Relaxed structures from a DFT study of interstitial N at the Si core of the Frank partial of vacancy type in SiC (P63mc)

They can include metastable forms and reference structures, such as a clean host or a free molecule. Learned potentials proposed many of the starting structures, and made any amorphous part.

The defect in the perfect supercell (C384NSi384, charge +2, net moment 1 μB), relaxed in r2SCAN:
769
Lattice="15.992 -20.1532 0 15.992 20.1532 0 0 0 12.3107" pbc="T T T"
C 17.765 -15.745 0.003
C 10.658 -13.225 -0.001
C 21.322 -13.233 0.001
Si 14.212 -12.587 -0.001
Si 19.547 -12.595 -0.001
C 8.885 -10.703 -0.001
C 14.216 -10.699 -0.001
C 19.547 -10.704 0
Si 10.661 -10.076 -0.001
Si 15.993 -10.074 -0.001
Si 21.324 -10.079 0
C 10.665 -8.19 -0.001
C 15.995 -8.189 -0.001
C 21.324 -8.191 -0.001
Si 12.443 -7.558 -0.001
Si 17.771 -7.558 -0.001
Si 23.1 -7.561 -0.001
C 12.444 -5.664 -0.001
C 17.772 -5.665 -0.001
C 23.101 -5.665 -0.001
Si 15.996 -5.04 -0.001
Si 21.322 -5.041 -0.001
Si 26.649 -5.044 -0.001
C 10.671 -3.154 -0.001
C 15.995 -3.152 -0.001
C 21.322 -3.153 -0.001
C 26.651 -3.151 -0.001
Si 14.22 -2.521 -0.001
Si 19.544 -2.521 -0.001
C 14.218 -0.626 -0.001
C 19.543 -0.627 -0.001
Si 15.994 -0.003 -0.001
Si 21.316 -0.003 -0.001
C 10.665 1.886 -0.001
C 15.992 1.886 -0.001
C 21.318 1.886 -0.001
Si 7.122 2.521 -0.001
Si 12.443 2.518 -0.001
Si 17.767 2.517 -0.001
Si 23.091 2.519 -0.001
C 7.108 4.411 0
C 12.439 4.412 -0.001
C 17.768 4.412 -0.001
C 23.096 4.412 -0.001
Si 10.664 5.036 -0.001
Si 15.992 5.034 -0.001
Si 21.318 5.035 -0.001
Si 26.642 5.044 -0.001
C 10.662 6.924 -0.001
C 15.992 6.924 -0.001
C 21.322 6.923 -0.001
Si 8.886 7.556 -0.001
Si 14.215 7.553 -0.001
Si 19.545 7.551 -0.001
Si 24.872 7.557 -0.001
C 8.885 9.45 -0.001
C 14.215 9.449 -0.001
Si 10.662 10.072 -0.001
Si 15.992 10.066 -0.001
C 10.662 11.963 -0.001
C 15.993 11.959 -0.001
Si 12.437 12.589 -0.001
C 12.439 14.49 -0.001
C 17.777 14.473 -0.001
C 16.004 16.998 0.008
Si 14.205 17.621 0.001
Si 15.062 -17.586 1.538
C 15.092 -15.716 1.538
Si 13.311 -15.097 1.538
Si 18.656 -15.111 1.538
C 13.322 -13.219 1.538
C 18.656 -13.23 1.538
Si 11.544 -12.589 1.538
Si 16.881 -12.59 1.538
C 11.55 -10.699 1.538
C 16.882 -10.701 1.538
C 22.212 -10.705 1.538
Si 7.998 -10.082 1.538
Si 13.327 -10.074 1.538
Si 18.659 -10.076 1.538
C 8.002 -8.194 1.538
C 13.329 -8.189 1.538
C 18.659 -8.191 1.538
C 23.989 -8.191 1.538
Si 9.779 -7.561 1.538
Si 15.107 -7.557 1.538
Si 20.436 -7.559 1.538
Si 25.764 -7.562 1.538
C 9.783 -5.667 1.538
C 15.108 -5.664 1.538
C 20.436 -5.665 1.538
C 25.765 -5.665 1.538
Si 8.011 -5.049 1.538
Si 13.333 -5.04 1.538
Si 18.659 -5.041 1.538
Si 23.985 -5.042 1.538
C 2.756 -3.25 1.538
C 8.012 -3.158 1.538
C 13.332 -3.152 1.538
C 18.659 -3.153 1.538
C 23.986 -3.153 1.538
C 29.317 -3.146 1.538
Si 6.246 -2.534 1.538
Si 11.559 -2.522 1.538
Si 16.882 -2.521 1.538
Si 22.206 -2.522 1.538
Si 27.527 -2.522 1.538
N 1.409 -1.02 1.538
C 6.241 -0.634 1.538
C 11.555 -0.627 1.538
C 16.88 -0.626 1.538
C 22.205 -0.627 1.538
C 27.513 -0.624 1.538
C 0.389 -0.266 1.538
Si 2.946 -0.004 1.538
Si 8.022 -0.004 1.538
Si 13.333 -0.002 1.538
Si 18.655 -0.003 1.538
Si 23.974 -0.001 1.538
Si 29.259 0.017 1.538
C 2.642 1.837 1.538
C 8.002 1.884 1.538
C 13.328 1.886 1.538
C 18.655 1.886 1.538
C 23.981 1.887 1.538
C 29.301 1.897 1.538
Si 4.46 2.517 1.538
Si 9.782 2.519 1.538
Si 15.105 2.517 1.538
Si 20.43 2.517 1.538
Si 25.751 2.523 1.538
C 4.435 4.402 1.538
C 9.774 4.412 1.538
C 15.103 4.412 1.538
C 20.432 4.411 1.538
C 25.76 4.415 1.538
Si 8.001 5.038 1.538
Si 13.328 5.035 1.538
Si 18.655 5.034 1.538
Si 23.98 5.038 1.538
C 7.997 6.924 1.538
C 13.327 6.924 1.538
C 18.657 6.923 1.538
C 23.986 6.925 1.538
Si 6.221 7.556 1.538
Si 11.551 7.554 1.538
Si 16.88 7.551 1.538
Si 22.209 7.553 1.538
C 11.55 9.45 1.538
C 16.881 9.448 1.538
C 22.213 9.447 1.538
Si 7.997 10.073 1.538
Si 13.326 10.069 1.538
Si 18.66 10.063 1.538
C 13.327 11.962 1.538
C 18.665 11.956 1.538
Si 15.103 12.58 1.538
Si 20.453 12.564 1.538
C 15.104 14.483 1.538
C 20.471 14.452 1.538
Si 18.706 15.028 1.538
Si 13.322 15.105 1.538
Si 16.979 17.357 1.538
C 15.956 -18.187 3.102
Si 17.767 -17.63 3.092
C 17.765 -15.745 3.074
Si 15.987 -15.101 3.08
C 10.658 -13.225 3.077
C 15.992 -13.222 3.078
C 21.322 -13.233 3.076
Si 14.212 -12.587 3.078
Si 19.547 -12.595 3.077
C 8.885 -10.703 3.078
C 14.216 -10.699 3.077
C 19.547 -10.704 3.077
Si 10.661 -10.076 3.077
Si 15.993 -10.074 3.077
Si 21.324 -10.079 3.077
C 10.665 -8.19 3.078
C 15.995 -8.189 3.077
C 21.324 -8.191 3.077
Si 7.118 -7.569 3.079
Si 12.443 -7.558 3.077
Si 17.771 -7.558 3.077
Si 23.1 -7.561 3.077
C 7.124 -5.673 3.079
C 12.444 -5.664 3.077
C 17.772 -5.665 3.077
C 23.1 -5.665 3.077
Si 5.354 -5.062 3.08
Si 10.671 -5.043 3.078
Si 15.996 -5.04 3.077
Si 21.322 -5.041 3.077
Si 26.649 -5.044 3.077
C 5.361 -3.169 3.081
C 10.671 -3.154 3.078
C 15.995 -3.152 3.077
C 21.322 -3.153 3.077
C 26.651 -3.151 3.078
Si 3.599 -2.563 3.092
Si 8.9 -2.525 3.079
Si 14.22 -2.521 3.077
Si 19.544 -2.521 3.077
Si 24.868 -2.522 3.078
C 3.618 -0.652 3.108
C 8.895 -0.629 3.08
C 14.218 -0.626 3.077
C 19.543 -0.627 3.077
C 24.863 -0.626 3.078
C 30.126 -0.626 3.095
Si 5.397 -0.004 3.096
Si 10.674 -0.003 3.078
Si 15.994 -0.003 3.077
Si 21.316 -0.003 3.077
Si 26.626 0.003 3.08
C 5.337 1.88 3.079
C 10.665 1.886 3.078
C 15.992 1.886 3.077
C 21.318 1.886 3.077
C 26.642 1.89 3.079
Si 7.122 2.521 3.078
Si 12.443 2.518 3.077
Si 17.767 2.517 3.077
Si 23.091 2.519 3.077
Si 28.407 2.533 3.083
C 7.108 4.411 3.077
C 12.439 4.412 3.077
C 17.768 4.412 3.077
C 23.096 4.412 3.077
C 28.424 4.421 3.079
Si 5.334 5.036 3.079
Si 10.664 5.036 3.077
Si 15.991 5.034 3.077
Si 21.318 5.035 3.077
Si 26.642 5.044 3.078
C 10.662 6.924 3.077
C 15.992 6.924 3.077
C 21.322 6.923 3.078
Si 8.886 7.556 3.077
Si 14.215 7.553 3.077
Si 19.545 7.551 3.078
Si 24.872 7.557 3.078
C 8.885 9.45 3.077
C 14.215 9.449 3.077
C 19.548 9.447 3.078
Si 10.662 10.072 3.077
Si 15.992 10.066 3.078
Si 21.326 10.064 3.08
C 10.662 11.963 3.077
C 15.993 11.959 3.078
C 21.331 11.952 3.082
Si 12.437 12.589 3.077
Si 17.773 12.573 3.081
C 12.439 14.49 3.077
C 17.777 14.473 3.078
Si 15.994 15.076 3.083
C 16.004 16.998 3.068
Si 14.205 17.621 3.076
Si 31.789 0.14 3.276
C 15.092 -15.711 4.625
Si 13.31 -15.096 4.619
Si 18.659 -15.112 4.617
C 13.322 -13.218 4.617
C 18.656 -13.229 4.615
Si 11.543 -12.589 4.616
Si 16.882 -12.589 4.617
C 11.55 -10.699 4.616
C 16.882 -10.7 4.616
C 22.212 -10.705 4.615
Si 7.998 -10.081 4.617
Si 13.327 -10.074 4.616
Si 18.659 -10.076 4.616
C 8.002 -8.193 4.618
C 13.33 -8.188 4.616
C 18.66 -8.19 4.616
C 23.989 -8.191 4.616
Si 9.779 -7.561 4.617
Si 15.107 -7.557 4.616
Si 20.436 -7.559 4.616
Si 25.764 -7.562 4.616
C 9.782 -5.666 4.617
C 15.108 -5.664 4.616
C 20.436 -5.665 4.616
C 25.766 -5.665 4.616
Si 8.01 -5.047 4.618
Si 13.333 -5.04 4.616
Si 18.659 -5.041 4.616
Si 23.986 -5.043 4.616
C 2.669 -3.15 4.615
C 8.01 -3.157 4.619
C 13.332 -3.152 4.616
C 18.659 -3.153 4.616
C 23.986 -3.153 4.616
C 29.322 -3.152 4.615
Si 6.243 -2.532 4.623
Si 11.559 -2.522 4.617
Si 16.882 -2.521 4.616
Si 22.206 -2.522 4.616
Si 27.532 -2.525 4.617
C 0.872 -0.609 4.598
C 6.243 -0.634 4.63
C 11.555 -0.627 4.617
C 16.881 -0.627 4.616
C 22.204 -0.627 4.616
C 27.512 -0.627 4.623
Si 2.672 0.006 4.617
Si 8.02 -0.003 4.622
Si 13.333 -0.002 4.616
Si 18.655 -0.003 4.616
Si 23.974 -0.001 4.617
C 2.663 1.885 4.615
C 8 1.885 4.617
C 13.328 1.886 4.616
C 18.655 1.886 4.616
C 23.98 1.887 4.617
C 29.301 1.897 4.624
Si 4.45 2.52 4.619
Si 9.781 2.519 4.617
Si 15.105 2.517 4.616
Si 20.429 2.517 4.616
Si 25.75 2.523 4.618
C 4.441 4.409 4.616
C 9.774 4.412 4.616
C 15.103 4.412 4.616
C 20.432 4.412 4.616
C 25.759 4.415 4.617
Si 8 5.037 4.617
Si 13.328 5.035 4.616
Si 18.655 5.034 4.616
Si 23.98 5.038 4.616
C 7.996 6.923 4.616
C 13.327 6.925 4.616
C 18.656 6.923 4.616
C 23.986 6.925 4.616
Si 6.221 7.556 4.616
Si 11.551 7.555 4.616
Si 16.88 7.552 4.616
Si 22.209 7.553 4.617
C 16.881 9.449 4.617
C 22.213 9.447 4.618
C 11.55 9.45 4.616
Si 7.997 10.073 4.616
Si 13.327 10.07 4.616
Si 18.659 10.066 4.617
C 13.328 11.963 4.616
C 18.662 11.957 4.618
Si 15.104 12.584 4.618
Si 20.44 12.584 4.617
C 15.105 14.487 4.619
C 20.44 14.485 4.615
Si 13.323 15.106 4.617
Si 18.665 15.1 4.619
Si 16.886 17.631 4.613
Si 15.067 -17.58 4.658
Si 29.258 0.011 4.657
C 15.995 17.008 6.149
C 15.984 -18.257 6.158
Si 17.767 -17.626 6.159
C 17.765 -15.738 6.154
Si 15.991 -15.097 6.162
C 10.658 -13.224 6.155
C 15.992 -13.219 6.156
C 21.322 -13.23 6.154
Si 14.213 -12.587 6.156
Si 19.548 -12.595 6.155
C 8.886 -10.702 6.156
C 14.216 -10.698 6.155
C 19.547 -10.703 6.154
Si 10.662 -10.076 6.155
Si 15.993 -10.073 6.155
Si 21.324 -10.079 6.155
C 10.665 -8.189 6.156
C 15.995 -8.188 6.155
C 21.324 -8.192 6.155
Si 7.113 -7.563 6.155
Si 12.442 -7.557 6.155
Si 17.772 -7.558 6.155
Si 23.1 -7.561 6.155
C 7.113 -5.666 6.155
C 12.444 -5.664 6.155
C 17.772 -5.665 6.155
C 23.1 -5.666 6.155
Si 5.339 -5.047 6.156
Si 10.67 -5.042 6.156
Si 15.996 -5.04 6.155
Si 21.322 -5.042 6.155
Si 26.65 -5.044 6.155
C 5.336 -3.154 6.155
C 10.67 -3.153 6.156
C 15.996 -3.152 6.155
C 21.322 -3.153 6.155
C 26.652 -3.153 6.155
Si 3.563 -2.525 6.158
Si 8.898 -2.524 6.157
Si 14.221 -2.521 6.155
Si 19.544 -2.521 6.155
Si 24.869 -2.523 6.155
C 3.55 -0.627 6.151
C 8.895 -0.628 6.159
C 14.218 -0.626 6.155
C 19.542 -0.627 6.155
C 24.863 -0.627 6.157
C 30.198 -0.621 6.157
Si 5.339 -0.003 6.157
Si 10.673 -0.002 6.157
Si 15.994 -0.002 6.155
Si 21.315 -0.003 6.155
Si 26.627 0.003 6.164
Si 31.971 0.01 6.174
C 5.331 1.883 6.155
C 10.664 1.886 6.155
C 15.992 1.886 6.155
C 21.317 1.886 6.155
C 26.64 1.89 6.157
Si 7.114 2.518 6.155
Si 12.443 2.518 6.155
Si 17.767 2.517 6.155
Si 23.089 2.519 6.155
Si 28.406 2.532 6.163
C 7.107 4.41 6.155
C 12.439 4.412 6.155
C 17.768 4.412 6.155
C 23.095 4.413 6.155
C 28.422 4.421 6.157
Si 5.334 5.038 6.156
Si 10.664 5.036 6.155
Si 15.991 5.035 6.155
Si 21.317 5.035 6.155
Si 26.642 5.045 6.156
C 10.662 6.925 6.155
C 15.992 6.924 6.155
C 21.321 6.924 6.155
Si 8.886 7.556 6.155
Si 14.215 7.554 6.155
Si 19.544 7.552 6.155
Si 24.872 7.558 6.155
C 8.885 9.45 6.155
C 19.547 9.448 6.156
C 14.216 9.451 6.155
Si 10.662 10.073 6.155
Si 15.993 10.069 6.155
Si 21.325 10.07 6.155
C 10.662 11.963 6.155
C 15.994 11.963 6.155
C 21.326 11.961 6.156
Si 12.438 12.59 6.155
Si 17.772 12.587 6.156
C 12.439 14.489 6.155
C 17.772 14.489 6.155
Si 15.996 15.109 6.156
Si 14.212 17.63 6.156
Si 15.09 -17.619 7.694
C 15.098 -15.731 7.694
Si 13.318 -15.103 7.694
Si 18.66 -15.111 7.694
C 13.325 -13.222 7.694
C 18.657 -13.227 7.694
Si 11.546 -12.591 7.694
Si 16.883 -12.586 7.694
C 11.551 -10.7 7.694
C 16.882 -10.698 7.694
C 22.212 -10.704 7.694
Si 7.997 -10.08 7.694
Si 13.327 -10.073 7.694
Si 18.66 -10.075 7.694
C 7.999 -8.191 7.694
C 13.33 -8.188 7.694
C 18.66 -8.19 7.694
C 23.989 -8.191 7.694
Si 9.777 -7.559 7.694
Si 15.107 -7.557 7.694
Si 20.436 -7.559 7.694
Si 25.764 -7.562 7.694
C 9.778 -5.665 7.694
C 15.108 -5.664 7.694
C 20.436 -5.665 7.694
C 25.765 -5.665 7.694
Si 8.004 -5.044 7.694
Si 13.333 -5.04 7.694
Si 18.659 -5.041 7.694
Si 23.986 -5.043 7.694
C 2.668 -3.151 7.694
C 8.002 -3.153 7.694
C 13.333 -3.152 7.694
C 18.659 -3.153 7.694
C 23.986 -3.154 7.694
C 29.319 -3.15 7.694
Si 6.229 -2.525 7.694
Si 11.56 -2.521 7.694
Si 16.882 -2.521 7.694
Si 22.206 -2.522 7.694
Si 27.535 -2.522 7.694
C 0.889 -0.624 7.694
C 6.22 -0.629 7.694
C 11.557 -0.627 7.694
C 16.881 -0.627 7.694
C 22.203 -0.627 7.694
C 27.532 -0.624 7.694
Si 2.67 0.002 7.694
Si 8.005 -0.003 7.694
Si 13.334 -0.002 7.694
Si 18.655 -0.003 7.694
Si 23.971 -0.001 7.694
Si 29.3 0.006 7.694
C 2.663 1.887 7.694
C 7.997 1.884 7.694
C 13.329 1.886 7.694
C 18.655 1.886 7.694
C 23.978 1.887 7.694
C 29.309 1.894 7.694
Si 4.446 2.521 7.694
Si 9.778 2.518 7.694
Si 15.105 2.517 7.694
Si 20.429 2.517 7.694
Si 25.747 2.524 7.694
C 4.441 4.411 7.694
C 9.773 4.411 7.694
C 15.103 4.412 7.694
C 20.431 4.412 7.694
C 25.758 4.416 7.694
Si 7.999 5.037 7.694
Si 13.328 5.035 7.694
Si 18.654 5.034 7.694
Si 23.979 5.039 7.694
C 7.996 6.923 7.694
C 13.327 6.925 7.694
C 18.656 6.924 7.694
C 23.985 6.926 7.694
Si 6.221 7.556 7.694
Si 11.551 7.555 7.694
Si 16.88 7.553 7.694
Si 22.208 7.555 7.694
C 16.881 9.45 7.694
C 22.212 9.45 7.694
C 11.551 9.451 7.694
Si 7.997 10.073 7.694
Si 13.327 10.072 7.694
Si 18.659 10.069 7.694
C 13.329 11.964 7.694
C 18.66 11.962 7.694
Si 15.105 12.591 7.694
Si 20.439 12.589 7.694
C 15.106 14.493 7.694
C 20.438 14.487 7.694
Si 13.326 15.109 7.694
Si 18.664 15.107 7.694
Si 16.885 17.629 7.694
C 15.984 -18.257 9.229
Si 17.767 -17.626 9.228
C 17.765 -15.738 9.233
Si 15.991 -15.097 9.226
C 10.658 -13.224 9.232
C 15.992 -13.219 9.231
C 21.322 -13.23 9.233
Si 14.213 -12.587 9.232
Si 19.548 -12.595 9.232
C 8.886 -10.702 9.232
C 14.216 -10.698 9.232
C 19.547 -10.703 9.233
Si 10.662 -10.076 9.232
Si 15.993 -10.073 9.232
Si 21.324 -10.079 9.233
C 10.665 -8.189 9.232
C 15.995 -8.188 9.233
C 21.324 -8.192 9.233
Si 7.113 -7.563 9.232
Si 12.442 -7.557 9.232
Si 17.772 -7.558 9.232
Si 23.1 -7.561 9.232
C 7.113 -5.666 9.232
C 12.444 -5.664 9.232
C 17.772 -5.665 9.232
C 23.1 -5.666 9.232
Si 5.339 -5.047 9.231
Si 10.67 -5.042 9.232
Si 15.996 -5.04 9.232
Si 21.322 -5.042 9.232
Si 26.65 -5.044 9.232
C 5.336 -3.154 9.233
C 10.67 -3.153 9.231
C 15.996 -3.152 9.232
C 21.322 -3.153 9.232
C 26.652 -3.153 9.232
Si 3.563 -2.525 9.229
Si 8.898 -2.524 9.23
Si 14.221 -2.521 9.232
Si 19.544 -2.521 9.232
Si 24.869 -2.523 9.232
C 3.55 -0.627 9.236
C 8.895 -0.628 9.228
C 14.218 -0.626 9.232
C 19.542 -0.627 9.232
C 24.863 -0.627 9.23
C 30.198 -0.621 9.23
Si 5.339 -0.003 9.23
Si 10.673 -0.002 9.23
Si 15.994 -0.002 9.232
Si 21.315 -0.003 9.233
Si 26.627 0.003 9.223
Si 31.971 0.01 9.213
C 5.331 1.883 9.233
C 10.664 1.886 9.232
C 15.992 1.886 9.232
C 21.317 1.886 9.232
C 26.64 1.89 9.23
Si 7.114 2.518 9.232
Si 12.443 2.518 9.232
Si 17.767 2.517 9.232
Si 23.089 2.519 9.232
Si 28.406 2.532 9.224
C 7.107 4.41 9.233
C 12.439 4.412 9.232
C 17.768 4.412 9.232
C 23.095 4.413 9.232
C 28.422 4.421 9.23
Si 5.334 5.038 9.232
Si 10.664 5.036 9.232
Si 15.991 5.035 9.232
Si 21.317 5.035 9.232
Si 26.642 5.045 9.231
C 10.662 6.925 9.232
C 15.992 6.924 9.232
C 21.321 6.924 9.232
Si 8.886 7.556 9.232
Si 14.215 7.554 9.232
Si 19.544 7.552 9.232
Si 24.872 7.558 9.232
C 8.885 9.45 9.232
C 19.547 9.448 9.232
C 14.216 9.451 9.232
Si 10.662 10.073 9.232
Si 15.993 10.069 9.232
Si 21.325 10.07 9.232
C 10.662 11.963 9.232
C 15.994 11.963 9.232
C 21.326 11.961 9.232
Si 12.437 12.591 9.232
Si 17.772 12.587 9.232
C 12.439 14.489 9.232
C 17.772 14.489 9.232
Si 15.996 15.109 9.231
C 15.995 17.008 9.238
Si 14.211 17.63 9.231
Si 15.067 -17.58 10.729
Si 29.258 0.011 10.731
C 15.092 -15.711 10.762
Si 13.31 -15.096 10.768
Si 18.659 -15.112 10.771
C 13.322 -13.218 10.771
C 18.656 -13.229 10.772
Si 11.543 -12.589 10.771
Si 16.882 -12.589 10.771
C 11.55 -10.699 10.771
C 16.882 -10.7 10.771
C 22.212 -10.705 10.772
Si 7.998 -10.081 10.77
Si 13.327 -10.074 10.771
Si 18.659 -10.076 10.771
C 8.002 -8.193 10.769
C 13.33 -8.188 10.771
C 18.66 -8.19 10.771
C 23.989 -8.191 10.771
Si 9.779 -7.561 10.77
Si 15.107 -7.557 10.771
Si 20.436 -7.559 10.771
Si 25.764 -7.562 10.771
C 9.782 -5.666 10.77
C 15.108 -5.664 10.771
C 20.436 -5.665 10.771
C 25.766 -5.665 10.771
Si 8.01 -5.047 10.769
Si 13.333 -5.04 10.771
Si 18.659 -5.041 10.771
Si 23.986 -5.043 10.771
C 2.669 -3.15 10.773
C 8.01 -3.157 10.769
C 13.332 -3.152 10.771
C 18.659 -3.153 10.771
C 23.986 -3.153 10.771
C 29.322 -3.152 10.772
Si 6.243 -2.532 10.764
Si 11.559 -2.522 10.77
Si 16.882 -2.521 10.771
Si 22.206 -2.522 10.771
Si 27.532 -2.525 10.77
C 0.872 -0.609 10.789
C 6.243 -0.634 10.757
C 11.555 -0.627 10.77
C 16.881 -0.627 10.771
C 22.204 -0.627 10.771
C 27.512 -0.627 10.764
Si 2.671 0.006 10.771
Si 8.02 -0.003 10.765
Si 13.333 -0.002 10.771
Si 18.655 -0.003 10.771
Si 23.974 -0.001 10.77
C 2.663 1.885 10.772
C 8 1.884 10.77
C 13.328 1.886 10.771
C 18.655 1.886 10.771
C 23.98 1.887 10.771
C 29.301 1.897 10.763
Si 4.45 2.52 10.768
Si 9.781 2.519 10.771
Si 15.105 2.517 10.771
Si 20.429 2.517 10.771
Si 25.75 2.523 10.769
C 4.441 4.409 10.771
C 9.774 4.412 10.771
C 15.103 4.412 10.771
C 20.432 4.412 10.771
C 25.759 4.415 10.771
Si 8 5.037 10.77
Si 13.328 5.035 10.771
Si 18.655 5.034 10.771
Si 23.98 5.038 10.771
C 7.996 6.923 10.771
C 13.327 6.925 10.771
C 18.656 6.923 10.771
C 23.986 6.925 10.771
Si 6.221 7.556 10.771
Si 11.551 7.555 10.771
Si 16.88 7.552 10.771
Si 22.209 7.553 10.77
C 16.881 9.449 10.771
C 22.213 9.447 10.769
C 11.55 9.45 10.771
Si 7.997 10.073 10.771
Si 13.327 10.07 10.771
Si 18.659 10.066 10.77
C 13.328 11.963 10.771
C 18.662 11.957 10.769
Si 15.104 12.584 10.769
Si 20.44 12.584 10.77
C 15.105 14.487 10.768
C 20.44 14.485 10.772
Si 13.323 15.106 10.77
Si 18.665 15.1 10.769
Si 16.886 17.631 10.774
Si 31.789 0.14 12.112
C 15.956 -18.187 12.286
Si 17.767 -17.63 12.296
Si 15.987 -15.101 12.308
C 15.992 -13.222 12.309
Si 7.118 -7.569 12.309
C 7.124 -5.673 12.308
Si 5.354 -5.062 12.307
Si 10.671 -5.043 12.309
C 5.361 -3.169 12.307
Si 3.599 -2.563 12.295
Si 8.9 -2.525 12.308
Si 24.868 -2.522 12.309
C 3.618 -0.652 12.28
C 8.895 -0.629 12.308
C 24.863 -0.626 12.309
C 30.126 -0.626 12.292
Si 5.397 -0.004 12.291
Si 10.674 -0.003 12.309
Si 26.626 0.003 12.307
C 5.337 1.88 12.308
C 26.642 1.89 12.308
Si 28.407 2.533 12.304
C 28.424 4.421 12.309
Si 5.334 5.036 12.308
C 19.548 9.447 12.309
Si 21.326 10.064 12.308
C 21.331 11.952 12.306
Si 17.773 12.573 12.307
Si 15.994 15.076 12.305
